| Formula | Space group | Functional | Lowest optical phonon at the zone centre (negative if imaginary) [cm⁻¹] |
|---|---|---|---|
| Sr4CaO5 | I4/m | PBEsol+D3 | 141.8 |
| tetragonal Ba$_{2}$Pt$_{3}$AuSn$_{4}$ | P-4m2 | DFT (PBEsol) | -33.28 |
| BaAuSeF | P4/nmm | SevenNet-0 (machine-learned potential) | -72.67 |
| monoclinic FePtSe$_{4}$ | P2$_{1}$/c | PET-OMat-S (machine-learned potential) | 84.76 |